Relaxed structures from a DFT study of these cases, among others:
- the reaction HF(g) → HF(surface, split or whole) on hydroxylated anatase TiO2(001), with 4.7 terminal OH per nm², after adsorbing 0.8 HF per nm²
- the removal of one surface atom as H2O(g) on hydroxylated anatase TiO2(001), with 4.7 terminal OH per nm², after adsorbing 0.8 HF per nm²
- the reaction HF(g) → HF(surface, split or whole) on hydroxylated anatase TiO2(001), with 4.7 terminal OH per nm², after adsorbing 1.6 HF per nm²
- the removal of one surface atom as H2O(g) on hydroxylated anatase TiO2(001), with 4.7 terminal OH per nm², after adsorbing 1.6 HF per nm²
- the reaction HF(g) → HF(surface, split or whole) on hydroxylated anatase TiO2(001), with 4.7 terminal OH per nm², after adsorbing 3.1 HF per nm²
- the removal of one surface atom as H2O(g) on hydroxylated anatase TiO2(001), with 4.7 terminal OH per nm², after adsorbing 3.1 HF per nm²
- the reaction HF(g) → HF(surface, split or whole) on hydroxylated anatase TiO2(001), with 4.7 terminal OH per nm², after adsorbing 4.7 HF per nm²
- the removal of one surface atom as TiF4(g) on hydroxylated anatase TiO2(001), with 4.7 terminal OH per nm², after adsorbing 4.7 HF per nm²

They can include metastable forms and reference structures, such as a clean host or a free molecule. Learned potentials proposed many of the starting structures, and made any amorphous part.

The surface at one coverage (FH13O78Ti36), relaxed in r2SCAN+rVV10 with the first 63 atoms held:
128
Lattice="11.3252 0 0 0 11.3252 0 0 0 31" pbc="T T F"
H 8.209 0.358 2
H 1.219 0.565 2.51
H 5.074 3.08 2.616
O 7.602 0.597 2.709
H 11.316 2.146 2.725
O 0.296 0.587 2.818
O 3.492 0.589 2.821
H 3.692 1.567 2.768
H 7.426 2.144 2.76
O 11.254 3.138 2.787
O 4.137 3.077 2.883
O 7.269 3.125 2.881
O 0.017 5.879 3.621
O 3.733 5.895 3.627
O 7.56 5.909 3.598
O 11.28 9.149 3.622
O 3.805 9.166 3.598
O 7.571 9.197 3.658
Ti 11.31 4.165 4.206
Ti 3.755 10.856 4.22
Ti 7.536 10.867 4.233
Ti 3.772 4.221 4.28
Ti 7.527 4.213 4.252
Ti 11.322 10.812 4.269
Ti -0.001 7.499 4.414
Ti 3.772 7.538 4.405
Ti 7.549 7.511 4.417
O 5.666 11.151 4.643
O 1.909 3.917 4.657
O 9.411 4.004 4.693
O 9.453 11.131 4.65
O 5.644 4.198 4.778
O 5.663 7.532 4.775
O 9.434 7.519 4.785
O 1.884 7.566 4.781
O 1.871 10.9 4.752
O 3.765 3.738 6.233
O 7.541 3.722 6.218
O 11.323 3.737 6.187
O 7.551 11.246 6.197
O 11.315 11.25 6.237
O 3.781 11.277 6.204
O 3.774 7.502 6.328
O 7.546 7.479 6.333
O 11.324 7.494 6.337
Ti 1.874 3.714 6.639
Ti 9.431 3.734 6.633
Ti 5.655 11.305 6.639
Ti 9.438 11.298 6.65
Ti 5.659 3.75 6.663
Ti 1.887 7.501 6.727
Ti 5.658 7.518 6.728
Ti 9.437 7.509 6.728
Ti 1.89 11.271 6.658
O 1.876 1.839 7.058
O 5.665 1.846 7.059
O 9.434 1.844 7.06
O 1.883 5.615 7.093
O 5.657 5.631 7.125
O 9.435 5.617 7.103
O 1.894 9.389 7.119
O 5.66 9.404 7.093
O 9.427 9.398 7.096
O 1.899 11.285 8.645
O 5.659 11.3 8.637
O 9.436 11.288 8.635
O 1.835 3.716 8.653
O 5.701 3.729 8.677
O 9.428 3.73 8.684
O 1.921 7.493 8.704
O 5.637 7.514 8.696
O 9.434 7.518 8.675
Ti 5.624 9.422 9.05
Ti 9.447 9.418 9.039
Ti 1.855 1.834 9.07
Ti 5.682 1.859 9.094
Ti 9.433 1.861 9.087
Ti 1.88 5.586 9.09
Ti 5.662 5.618 9.111
Ti 9.424 5.614 9.102
Ti 1.957 9.398 9.063
O 0.023 9.396 9.436
O 7.549 9.387 9.433
O 7.559 1.774 9.511
O 11.299 1.789 9.506
O 3.772 1.854 9.506
O 3.761 5.526 9.504
O -0.001 5.649 9.515
O 7.536 5.633 9.549
O 3.788 9.433 9.462
O 1.862 1.71 10.995
O 9.442 5.958 11.014
O 5.661 9.419 11
O 9.449 9.428 10.992
O 1.925 9.466 11.017
O 9.429 1.733 11.079
O 5.688 1.811 11.058
O 1.872 5.661 11.104
O 5.63 5.778 11.095
Ti 0.032 9.421 11.326
Ti 7.546 9.398 11.329
Ti 3.735 1.813 11.448
Ti 7.533 1.444 11.502
Ti 11.305 1.449 11.506
Ti 3.779 5.335 11.481
Ti 0.005 6.062 11.469
Ti 7.542 6.059 11.52
Ti 3.805 9.692 11.507
O 3.83 3.645 11.842
O 3.89 0.058 12.001
O 0.058 7.745 12.063
O 7.533 7.764 12.114
O 0.01 11.09 12.101
O 7.552 11.102 12.073
O 7.737 5.012 12.933
O 10.994 4.963 12.923
O 0.178 2.444 12.996
H 0.024 3.432 13.027
H 7.616 4.027 13.046
O 3.789 8.768 13.014
O 7.547 2.451 13.063
F 3.722 6.182 13.087
H 10.064 5 13.203
H 3.762 7.816 13.228
O 2.89 1.879 13.491
H 1.968 2.221 13.462
H 2.812 0.959 13.774
H 8.012 2.09 13.826

The surface at one coverage (F2H14O78Ti36), relaxed in r2SCAN+rVV10 with the first 63 atoms held:
130
Lattice="11.3252 0 0 0 11.3252 0 0 0 31" pbc="T T F"
H 8.209 0.358 2
H 1.219 0.565 2.51
H 5.074 3.08 2.616
O 7.602 0.597 2.709
H 11.316 2.146 2.725
O 0.296 0.587 2.818
O 3.492 0.589 2.821
H 3.692 1.567 2.768
H 7.426 2.144 2.76
O 11.254 3.138 2.787
O 4.137 3.077 2.883
O 7.269 3.125 2.881
O 0.017 5.879 3.621
O 3.733 5.895 3.627
O 7.56 5.909 3.598
O 11.28 9.149 3.622
O 3.805 9.166 3.598
O 7.571 9.197 3.658
Ti 11.31 4.165 4.206
Ti 3.755 10.856 4.22
Ti 7.536 10.867 4.233
Ti 3.772 4.221 4.28
Ti 7.527 4.213 4.252
Ti 11.322 10.812 4.269
Ti -0.001 7.499 4.414
Ti 3.772 7.538 4.405
Ti 7.549 7.511 4.417
O 5.666 11.151 4.643
O 1.909 3.917 4.657
O 9.411 4.004 4.693
O 9.453 11.131 4.65
O 5.644 4.198 4.778
O 5.663 7.532 4.775
O 9.434 7.519 4.785
O 1.884 7.566 4.781
O 1.871 10.9 4.752
O 3.765 3.738 6.233
O 7.541 3.722 6.218
O 11.323 3.737 6.187
O 7.551 11.246 6.197
O 11.315 11.25 6.237
O 3.781 11.277 6.204
O 3.774 7.502 6.328
O 7.546 7.479 6.333
O 11.324 7.494 6.337
Ti 1.874 3.714 6.639
Ti 9.431 3.734 6.633
Ti 5.655 11.305 6.639
Ti 9.438 11.298 6.65
Ti 5.659 3.75 6.663
Ti 1.887 7.501 6.727
Ti 5.658 7.518 6.728
Ti 9.437 7.509 6.728
Ti 1.89 11.271 6.658
O 1.876 1.839 7.058
O 5.665 1.846 7.059
O 9.434 1.844 7.06
O 1.883 5.615 7.093
O 5.657 5.631 7.125
O 9.435 5.617 7.103
O 1.894 9.389 7.119
O 5.66 9.404 7.093
O 9.427 9.398 7.096
O 1.805 3.713 8.641
O 1.874 11.295 8.644
O 5.68 11.31 8.636
O 9.428 11.289 8.637
O 5.735 3.724 8.665
O 9.428 3.729 8.681
O 1.945 7.486 8.709
O 5.614 7.508 8.704
O 9.43 7.518 8.672
Ti 9.44 9.417 9.041
Ti 1.834 1.834 9.064
Ti 5.694 1.855 9.086
Ti 9.431 1.862 9.084
Ti 1.885 5.576 9.087
Ti 5.669 5.604 9.101
Ti 9.428 5.616 9.092
Ti 1.972 9.4 9.066
Ti 5.594 9.421 9.057
O 0.016 9.384 9.435
O 7.542 9.381 9.438
O 3.783 9.503 9.401
O 7.561 1.772 9.522
O 11.288 1.778 9.505
O 3.772 1.887 9.499
O 3.771 5.441 9.502
O 7.543 5.641 9.54
O 0.001 5.655 9.505
O 1.854 1.78 10.993
O 9.448 5.955 11.01
O 5.649 9.448 11.014
O 9.443 9.427 10.998
O 1.917 9.499 11.021
O 9.43 1.776 11.096
O 5.684 1.854 11.067
O 1.861 5.62 11.101
O 5.661 5.712 11.1
F 3.731 7.545 11.194
Ti 0.027 9.418 11.315
Ti 7.535 9.403 11.321
Ti 3.739 1.771 11.405
Ti 7.535 1.462 11.51
Ti 11.3 1.461 11.512
Ti 3.791 5.655 11.473
Ti 0.01 6.053 11.461
Ti 7.565 6.055 11.515
Ti 3.786 9.562 11.571
O 3.847 0.035 11.838
O 3.823 3.726 11.996
O 0.072 7.74 12.052
O 7.519 7.761 12.098
O 0 11.104 12.079
O 7.556 11.119 12.06
O 11.002 4.937 12.904
O 7.767 5.018 12.941
O 0.223 2.408 13.042
H 3.787 3.739 12.963
O 7.532 2.454 13.086
H 0.078 3.396 13.063
H 7.632 4.036 13.054
H 10.069 4.963 13.176
F 3.737 6.027 13.252
O 3.763 9.047 13.296
H 1.936 2.085 13.437
O 2.897 1.838 13.489
H 3.737 8.111 13.543
H 2.917 0.932 13.822
H 8.023 2.1 13.836

The surface at one coverage (F4H16O78Ti36), relaxed in r2SCAN+rVV10 with the first 63 atoms held:
134
Lattice="11.3252 0 0 0 11.3252 0 0 0 31" pbc="T T F"
H 8.209 0.358 2
H 1.219 0.565 2.51
H 5.074 3.08 2.616
O 7.602 0.597 2.709
H 11.316 2.146 2.725
O 0.296 0.587 2.818
O 3.492 0.589 2.821
H 3.692 1.567 2.768
H 7.426 2.144 2.76
O 11.254 3.138 2.787
O 4.137 3.077 2.883
O 7.269 3.125 2.881
O 0.017 5.879 3.621
O 3.733 5.895 3.627
O 7.56 5.909 3.598
O 11.28 9.149 3.622
O 3.805 9.166 3.598
O 7.571 9.197 3.658
Ti 11.31 4.165 4.206
Ti 3.755 10.856 4.22
Ti 7.536 10.867 4.233
Ti 3.772 4.221 4.28
Ti 7.527 4.213 4.252
Ti 11.322 10.812 4.269
Ti -0.001 7.499 4.414
Ti 3.772 7.538 4.405
Ti 7.549 7.511 4.417
O 5.666 11.151 4.643
O 1.909 3.917 4.657
O 9.411 4.004 4.693
O 9.453 11.131 4.65
O 5.644 4.198 4.778
O 5.663 7.532 4.775
O 9.434 7.519 4.785
O 1.884 7.566 4.781
O 1.871 10.9 4.752
O 3.765 3.738 6.233
O 7.541 3.722 6.218
O 11.323 3.737 6.187
O 7.551 11.246 6.197
O 11.315 11.25 6.237
O 3.781 11.277 6.204
O 3.774 7.502 6.328
O 7.546 7.479 6.333
O 11.324 7.494 6.337
Ti 1.874 3.714 6.639
Ti 9.431 3.734 6.633
Ti 5.655 11.305 6.639
Ti 9.438 11.298 6.65
Ti 5.659 3.75 6.663
Ti 1.887 7.501 6.727
Ti 5.658 7.518 6.728
Ti 9.437 7.509 6.728
Ti 1.89 11.271 6.658
O 1.876 1.839 7.058
O 5.665 1.846 7.059
O 9.434 1.844 7.06
O 1.883 5.615 7.093
O 5.657 5.631 7.125
O 9.435 5.617 7.103
O 1.894 9.389 7.119
O 5.66 9.404 7.093
O 9.427 9.398 7.096
O 1.954 3.72 8.645
O 5.645 11.289 8.627
O 9.443 11.298 8.639
O 5.662 3.73 8.689
O 9.35 3.728 8.653
O 1.874 7.495 8.698
O 5.665 7.529 8.692
O 9.439 7.5 8.694
O 1.877 11.296 8.656
Ti 5.657 9.42 9.038
Ti 1.89 1.846 9.086
Ti 5.646 1.847 9.076
Ti 9.417 1.863 9.07
Ti 1.898 5.586 9.085
Ti 5.669 5.612 9.1
Ti 9.421 5.597 9.102
Ti 1.803 9.405 9.061
Ti 9.509 9.413 9.05
O 11.311 1.891 9.449
O 3.758 9.421 9.438
O 7.557 9.411 9.433
O 11.319 9.406 9.403
O 7.527 1.734 9.488
O 3.781 1.777 9.515
O 0.001 5.561 9.462
O 3.789 5.709 9.507
O 7.534 5.682 9.538
O 9.38 1.879 11.048
O 1.856 9.432 11.033
O 5.659 9.424 11.001
O 9.457 9.389 11.022
O 5.667 1.744 11.052
O 1.899 1.835 11.057
O 1.934 5.589 11.068
O 9.415 5.633 11.083
O 5.647 5.725 11.084
Ti 3.748 9.431 11.306
Ti 7.568 9.389 11.303
Ti 7.539 1.444 11.449
Ti 11.303 1.711 11.406
Ti 0.01 5.767 11.416
Ti 3.771 1.475 11.498
Ti 3.776 6.037 11.465
Ti 7.545 6.01 11.517
O 0.031 7.496 11.576
Ti 11.318 9.403 11.573
O 11.282 11.309 11.585
F 11.321 3.733 11.739
O 3.742 7.714 12.009
O 7.579 11.101 12.02
O 7.565 7.709 12.052
O 3.75 11.111 12.059
F 7.481 2.441 12.965
O 3.842 2.481 13.01
H 4.144 3.407 13.038
O 7.471 5.026 13.046
F 3.824 5.064 12.999
H 7.154 4.105 13.063
F 11.31 9.396 13.372
O 11.218 1.833 13.493
O 0.093 5.645 13.501
H 11.258 0.961 13.903
H 0.627 2.458 13.924
H 10.682 5.019 13.93
H 0.05 6.517 13.912
H 2.484 2.986 13.977
H 8.827 4.5 13.986
H 9.786 3.275 14.086
H 1.52 4.205 14.091
O 1.662 3.304 14.416
O 9.65 4.174 14.42

The surface at one coverage (F6H18O78Ti36), relaxed in r2SCAN+rVV10 with the first 63 atoms held:
138
Lattice="11.3252 0 0 0 11.3252 0 0 0 31" pbc="T T F"
H 8.209 0.358 2
H 1.219 0.565 2.51
H 5.074 3.08 2.616
O 7.602 0.597 2.709
H 11.316 2.146 2.725
O 0.296 0.587 2.818
O 3.492 0.589 2.821
H 3.692 1.567 2.768
H 7.426 2.144 2.76
O 11.254 3.138 2.787
O 4.137 3.077 2.883
O 7.269 3.125 2.881
O 0.017 5.879 3.621
O 3.733 5.895 3.627
O 7.56 5.909 3.598
O 11.28 9.149 3.622
O 3.805 9.166 3.598
O 7.571 9.197 3.658
Ti 11.31 4.165 4.206
Ti 3.755 10.856 4.22
Ti 7.536 10.867 4.233
Ti 3.772 4.221 4.28
Ti 7.527 4.213 4.252
Ti 11.322 10.812 4.269
Ti -0.001 7.499 4.414
Ti 3.772 7.538 4.405
Ti 7.549 7.511 4.417
O 5.666 11.151 4.643
O 1.909 3.917 4.657
O 9.411 4.004 4.693
O 9.453 11.131 4.65
O 5.644 4.198 4.778
O 5.663 7.532 4.775
O 9.434 7.519 4.785
O 1.884 7.566 4.781
O 1.871 10.9 4.752
O 3.765 3.738 6.233
O 7.541 3.722 6.218
O 11.323 3.737 6.187
O 7.551 11.246 6.197
O 11.315 11.25 6.237
O 3.781 11.277 6.204
O 3.774 7.502 6.328
O 7.546 7.479 6.333
O 11.324 7.494 6.337
Ti 1.874 3.714 6.639
Ti 9.431 3.734 6.633
Ti 5.655 11.305 6.639
Ti 9.438 11.298 6.65
Ti 5.659 3.75 6.663
Ti 1.887 7.501 6.727
Ti 5.658 7.518 6.728
Ti 9.437 7.509 6.728
Ti 1.89 11.271 6.658
O 1.876 1.839 7.058
O 5.665 1.846 7.059
O 9.434 1.844 7.06
O 1.883 5.615 7.093
O 5.657 5.631 7.125
O 9.435 5.617 7.103
O 1.894 9.389 7.119
O 5.66 9.404 7.093
O 9.427 9.398 7.096
O 1.876 3.713 8.629
O 5.649 11.299 8.626
O 9.472 11.291 8.64
O 5.727 3.721 8.668
O 9.357 3.722 8.656
O 1.913 7.495 8.705
O 5.599 7.526 8.702
O 9.443 7.513 8.688
O 1.856 11.302 8.659
Ti 1.875 1.85 9.072
Ti 5.676 1.849 9.06
Ti 9.445 1.857 9.068
Ti 1.91 5.59 9.072
Ti 5.639 5.61 9.085
Ti 9.396 5.603 9.073
Ti 1.877 9.405 9.087
Ti 5.565 9.422 9.058
Ti 9.522 9.413 9.061
O 3.775 5.537 9.437
O 7.541 9.412 9.439
O 7.551 1.696 9.475
O 3.786 1.828 9.493
O 11.319 1.867 9.475
O 11.308 5.599 9.462
O 7.518 5.721 9.498
O 0.015 9.387 9.464
O 3.746 9.513 9.452
O 5.705 1.846 11.049
O 9.395 1.863 11.044
O 9.388 5.636 11.01
O 5.633 9.449 11.036
O 9.451 9.389 11.034
O 1.904 1.929 11.076
O 1.893 5.521 11.062
O 5.667 5.599 11.095
O 1.887 9.418 11.092
F 3.761 7.515 11.17
Ti 7.539 9.387 11.275
Ti 7.554 1.454 11.424
Ti 0.002 1.689 11.448
Ti 3.777 1.733 11.437
Ti 11.292 5.732 11.378
Ti 3.748 5.645 11.482
Ti 7.52 5.99 11.476
Ti 0.001 9.351 11.542
Ti 3.746 9.528 11.509
O 0.086 7.468 11.637
F 3.822 3.751 11.726
O 0.017 11.303 11.651
F 11.295 3.772 11.764
O 3.753 11.322 11.808
O 7.528 7.686 12.002
O 7.589 11.114 12.04
F 7.587 2.441 12.971
H 7.833 4.065 13.025
O 7.753 5.04 13.054
F 3.808 8.975 13.235
O 3.746 6.041 13.277
H 9.573 5.461 13.422
F 11.071 9.344 13.375
O 11.047 1.895 13.473
O 4.087 2.004 13.464
O 10.533 5.685 13.457
H 3.757 6.971 13.555
H 8.806 11.301 13.682
H 10.816 2.778 13.78
H 10.575 6.595 13.782
H 10.423 1.181 13.883
H 4.576 2.83 13.851
H 4.293 1.223 13.986
H 6.074 4.293 14.077
H 10.111 10.58 14.06
H 4.637 4.823 14.177
O 9.559 0.029 14.291
O 5.202 4.061 14.429

The surface at one coverage (F6H18O78Ti36), relaxed in r2SCAN+rVV10 with the first 63 atoms held:
138
Lattice="11.3252 0 0 0 11.3252 0 0 0 31" pbc="T T F"
H 8.209 0.358 2
H 1.219 0.565 2.51
H 5.074 3.08 2.616
O 7.602 0.597 2.709
H 11.316 2.146 2.725
O 0.296 0.587 2.818
O 3.492 0.589 2.821
H 3.692 1.567 2.768
H 7.426 2.144 2.76
O 11.254 3.138 2.787
O 4.137 3.077 2.883
O 7.269 3.125 2.881
O 0.017 5.879 3.621
O 3.733 5.895 3.627
O 7.56 5.909 3.598
O 11.28 9.149 3.622
O 3.805 9.166 3.598
O 7.571 9.197 3.658
Ti 11.31 4.165 4.206
Ti 3.755 10.856 4.22
Ti 7.536 10.867 4.233
Ti 3.772 4.221 4.28
Ti 7.527 4.213 4.252
Ti 11.322 10.812 4.269
Ti -0.001 7.499 4.414
Ti 3.772 7.538 4.405
Ti 7.549 7.511 4.417
O 5.666 11.151 4.643
O 1.909 3.917 4.657
O 9.411 4.004 4.693
O 9.453 11.131 4.65
O 5.644 4.198 4.778
O 5.663 7.532 4.775
O 9.434 7.519 4.785
O 1.884 7.566 4.781
O 1.871 10.9 4.752
O 3.765 3.738 6.233
O 7.541 3.722 6.218
O 11.323 3.737 6.187
O 7.551 11.246 6.197
O 11.315 11.25 6.237
O 3.781 11.277 6.204
O 3.774 7.502 6.328
O 7.546 7.479 6.333
O 11.324 7.494 6.337
Ti 1.874 3.714 6.639
Ti 9.431 3.734 6.633
Ti 5.655 11.305 6.639
Ti 9.438 11.298 6.65
Ti 5.659 3.75 6.663
Ti 1.887 7.501 6.727
Ti 5.658 7.518 6.728
Ti 9.437 7.509 6.728
Ti 1.89 11.271 6.658
O 1.876 1.839 7.058
O 5.665 1.846 7.059
O 9.434 1.844 7.06
O 1.883 5.615 7.093
O 5.657 5.631 7.125
O 9.435 5.617 7.103
O 1.894 9.389 7.119
O 5.66 9.404 7.093
O 9.427 9.398 7.096
O 1.857 3.727 8.627
O 5.607 11.3 8.638
O 9.489 11.295 8.642
O 5.748 3.732 8.666
O 9.354 3.724 8.656
O 1.897 7.483 8.7
O 5.645 7.514 8.699
O 9.422 7.51 8.688
O 1.904 11.302 8.67
Ti 5.679 1.847 9.06
Ti 1.897 1.851 9.057
Ti 9.435 1.854 9.052
Ti 1.894 5.598 9.079
Ti 5.66 5.612 9.102
Ti 9.366 5.608 9.068
Ti 1.894 9.408 9.093
Ti 5.581 9.417 9.071
Ti 9.531 9.411 9.066
O 3.788 1.968 9.446
O 0.024 9.355 9.436
O 7.553 9.429 9.44
O 7.565 1.713 9.49
O 11.316 1.903 9.454
O 3.775 5.575 9.526
O 11.291 5.625 9.458
O 7.514 5.71 9.518
O 3.762 9.343 9.454
O 5.708 1.825 11.048
O 1.865 1.889 11.042
O 1.841 5.508 11.044
O 9.394 5.629 11.008
O 5.651 9.403 11.039
O 9.472 9.37 11.031
O 9.435 1.846 11.07
O 5.681 5.596 11.134
O 1.889 9.394 11.066
Ti 7.557 9.391 11.283
F 3.78 11.312 11.345
Ti 0.005 1.827 11.414
Ti 3.814 2.003 11.399
Ti 11.286 5.703 11.359
F 11.304 11.279 11.41
Ti 7.559 1.463 11.453
Ti 3.763 5.613 11.492
Ti 7.529 5.99 11.529
Ti 0.026 9.223 11.532
Ti 3.768 9.243 11.512
F 11.27 3.735 11.708
O 3.782 7.473 11.745
O 3.819 3.708 11.824
O 0.058 7.438 11.77
O 7.564 7.69 12.023
O 7.58 11.118 12
F 7.545 2.482 12.956
O 7.816 5.088 13.097
H 7.661 4.127 13.181
F 0.163 1.716 13.269
F 3.708 9.733 13.308
O 3.701 1.436 13.404
H 9.617 5.264 13.408
O 10.569 5.539 13.444
O 0.074 9.548 13.358
H 3.552 0.485 13.537
O 3.179 5.626 13.487
H 0.069 10.461 13.669
H 2.754 4.811 13.816
H 2.693 6.44 13.83
H 10.548 6.436 13.8
H 3.132 1.989 13.989
H 1.208 2.81 14.046
H 1.311 8.279 14.088
H 2.806 8.437 14.248
O 2.09 7.808 14.437
O 1.996 3.203 14.482
H 1.758 3.288 15.41

The surface at one coverage (F8H20O78Ti36), relaxed in r2SCAN+rVV10 with the first 63 atoms held:
142
Lattice="11.3252 0 0 0 11.3252 0 0 0 31" pbc="T T F"
H 8.209 0.358 2
H 1.219 0.565 2.51
H 5.074 3.08 2.616
O 7.602 0.597 2.709
H 11.316 2.146 2.725
O 0.296 0.587 2.818
O 3.492 0.589 2.821
H 3.692 1.567 2.768
H 7.426 2.144 2.76
O 11.254 3.138 2.787
O 4.137 3.077 2.883
O 7.269 3.125 2.881
O 0.017 5.879 3.621
O 3.733 5.895 3.627
O 7.56 5.909 3.598
O 11.28 9.149 3.622
O 3.805 9.166 3.598
O 7.571 9.197 3.658
Ti 11.31 4.165 4.206
Ti 3.755 10.856 4.22
Ti 7.536 10.867 4.233
Ti 3.772 4.221 4.28
Ti 7.527 4.213 4.252
Ti 11.322 10.812 4.269
Ti -0.001 7.499 4.414
Ti 3.772 7.538 4.405
Ti 7.549 7.511 4.417
O 5.666 11.151 4.643
O 1.909 3.917 4.657
O 9.411 4.004 4.693
O 9.453 11.131 4.65
O 5.644 4.198 4.778
O 5.663 7.532 4.775
O 9.434 7.519 4.785
O 1.884 7.566 4.781
O 1.871 10.9 4.752
O 3.765 3.738 6.233
O 7.541 3.722 6.218
O 11.323 3.737 6.187
O 7.551 11.246 6.197
O 11.315 11.25 6.237
O 3.781 11.277 6.204
O 3.774 7.502 6.328
O 7.546 7.479 6.333
O 11.324 7.494 6.337
Ti 1.874 3.714 6.639
Ti 9.431 3.734 6.633
Ti 5.655 11.305 6.639
Ti 9.438 11.298 6.65
Ti 5.659 3.75 6.663
Ti 1.887 7.501 6.727
Ti 5.658 7.518 6.728
Ti 9.437 7.509 6.728
Ti 1.89 11.271 6.658
O 1.876 1.839 7.058
O 5.665 1.846 7.059
O 9.434 1.844 7.06
O 1.883 5.615 7.093
O 5.657 5.631 7.125
O 9.435 5.617 7.103
O 1.894 9.389 7.119
O 5.66 9.404 7.093
O 9.427 9.398 7.096
O 1.84 3.726 8.632
O 5.592 11.291 8.643
O 9.461 11.284 8.631
O 5.726 3.731 8.658
O 9.416 3.718 8.659
O 1.881 7.495 8.7
O 5.675 7.525 8.688
O 9.429 7.519 8.691
O 1.938 11.289 8.658
Ti 1.883 1.846 9.047
Ti 5.696 1.849 9.062
Ti 9.417 1.846 9.058
Ti 1.852 5.598 9.083
Ti 5.689 5.619 9.069
Ti 9.447 5.602 9.069
Ti 1.931 9.41 9.085
Ti 5.622 9.415 9.083
Ti 9.428 9.413 9.065
O 3.782 1.973 9.443
O 7.561 5.668 9.424
O 0 9.396 9.448
O 7.556 1.723 9.455
O 11.312 1.82 9.453
O 3.77 5.594 9.506
O 11.314 5.619 9.469
O 3.782 9.314 9.484
O 7.534 9.462 9.501
O 1.865 1.844 10.996
O 5.684 5.671 11.025
O 1.881 9.475 11.049
O 9.452 1.803 11.079
O 5.681 1.885 11.062
O 1.87 5.571 11.084
O 9.419 5.664 11.08
O 5.663 9.31 11.114
O 9.434 9.399 11.05
F 7.611 3.72 11.171
F 3.886 11.322 11.319
Ti 0 1.851 11.421
Ti 3.784 2.007 11.369
Ti 3.773 5.591 11.426
Ti 7.549 5.592 11.425
Ti 11.319 9.291 11.367
Ti 7.525 9.511 11.436
Ti 7.543 1.708 11.496
F 11.236 3.729 11.53
Ti 11.318 5.765 11.504
Ti 3.754 9.243 11.531
F 11.268 11.276 11.625
O 0.014 7.543 11.698
F 7.544 7.481 11.726
O 3.763 3.74 11.795
O 7.506 11.255 11.826
O 3.644 7.483 11.862
F 0.421 1.856 13.234
F 7.557 2.283 13.224
O 7.309 5.188 13.264
F 3.554 9.803 13.278
H 3.304 0.416 13.382
O 3.241 1.391 13.352
O 11.321 5.559 13.393
H 2.364 7.597 13.446
O 0.205 9.493 13.443
H 2.307 1.622 13.515
H 7.434 4.249 13.486
H 5.461 5.349 13.511
O 4.525 5.656 13.494
O 7.891 9.21 13.469
H 0.015 4.663 13.749
H 4.569 6.59 13.736
H 8.397 8.384 13.806
H 0.821 8.758 13.825
H 0.498 10.354 13.76
H 1.169 6.785 14.003
H 8.151 9.979 13.983
H 8.382 6.37 14.136
H 9.865 6.755 14.054
O 1.713 7.585 14.169
O 9.005 7.09 14.36
